Simulation summary

| formula | symmetry | system | method | calculated band gap [eV] |
|---|---|---|---|---|
| trigonal SnSi₄C₅ | P3m1 | - | revPBE | 1.00 |
| triclinic Ag₄TeO₅ | P1̄ | +1% biaxial strain in the (010) plane | DFT (PBEsol) | 0.00 |